When Li₆Ir₃Sb (P3̄1m) is calculated with DFT-r2SCAN, the ΔEf is -0.24 eV atom⁻¹.
When TiH₂Se₃ (P2₁) is calculated with r²SCAN+D4, the ΔEf is -0.61 eV atom⁻¹.
When Li8Pt4GaSb3 (P-43m) is calculated with DFT-r2SCAN, the ΔEf is -0.72 eV atom⁻¹.
We ran DFT-r2SCAN on La₃Th (Pmmm) and found that its ΔEf is 0.01 eV atom⁻¹.
We ran rev-vdW-DF2 on Lu₂O₂IBr (R3̄m) and found that its ΔEf is -2.83 eV atom⁻¹.
We ran DFT-PBE on Tc2AlSi2 (I4/mmm) and found that its ΔEf is -0.58 eV atom⁻¹.
When Lu₄TcTe₂ (I4/mcm) is calculated with r²SCAN+rVV10, the ΔEf is -0.88 eV atom⁻¹.
When CuBSeS (Cc) is calculated with DFT-r2SCAN, the ΔEf is -0.31 eV atom⁻¹.
When Na₄AuPbSb (R3m) is calculated with DFT-r2SCAN, the ΔEf is -0.35 eV atom⁻¹.
We ran r²SCAN+rVV10 on Sr4H4I3Br (P4mm) and found that its ΔEf is -1.44 eV atom⁻¹.
We ran DFT-HSE06 on K₂NbSbO₆ (I4/mmm) and found that its ΔEf is -2.07 eV atom⁻¹.
When KNaTiO₃ (I4mm) is calculated with DFT-r2SCAN, the ΔEf is -2.59 eV atom⁻¹.
We ran r²SCAN+rVV10 on Ga₂Sb₂Te₅ (R3m) and found that its ΔEf is -0.25 eV atom⁻¹.
We ran DFT-r2SCAN on Cd₃Si₈C₈ (P3m1) and found that its ΔEf is -0.23 eV atom⁻¹.
We ran r²SCAN+rVV10 on Pb₃SnS₃I₂ (P3m1) and found that its ΔEf is -0.62 eV atom⁻¹.
When ThV2Al20 (Fd-3m) is calculated with DFT-r2SCAN, the ΔEf is -0.22 eV atom⁻¹.
When LiSbS₂ (Fd3̄m) is calculated with DFT-r2SCAN, the ΔEf is -0.73 eV atom⁻¹.
We ran DFT-r2SCAN on AsSeI (P3m1) and found that its ΔEf is -0.13 eV atom⁻¹.
When LuNiGe₃ (Cmmm) is calculated with DFT-r2SCAN, the ΔEf is -0.52 eV atom⁻¹.
When Pb₂TiO₄ (Fmm2) is calculated with r²SCAN+rVV10, the ΔEf is -2.15 eV atom⁻¹.
We ran r²SCAN+D4 on LiAu(OH)2 (Pccm) and found that its ΔEf is -1.07 eV atom⁻¹.
When TiO₂ (Fd3̄m) is calculated with DFT-r2SCAN, the ΔEf is -3.19 eV atom⁻¹. As measured, TiO2 (phase not stated) has a formation enthalpy of -944.7 kJ/mol, or -3.264 eV/atom (298 K).
We ran r²SCAN+rVV10 on BaSnP₂Se₆ (P2₁) and found that its ΔEf is -0.75 eV atom⁻¹.
When tetragonal MnCuAs (P4/nmm) is calculated with DFT-r2SCAN, the ΔEf is -0.24 eV atom⁻¹.